{"formula": "elementary step BHN(C(CH3)(NCH3))(CH3)* → BH* + Me-amd* on the (10-15) surface of ruthenium", "case": "Me-amd: N,N'-dimethylacetamidinate", "xc": "r²SCAN+rVV10//rev-vdW-DF2", "remark": "not checked against measurements; a bond is so stretched that an adsorbate may be little more than its pieces", "ΔE of reaction with adsorbates at infinite separation [eV]": -0.29}
{"formula": "surface reaction HCHO_ads → HCO_ads + H_ads on single-crystal Mo(110)", "xc": "RPBE//rev-vdW-DF2", "remark": "not checked against measurements", "ΔE of reaction with adsorbates at infinite separation [eV]": -0.42}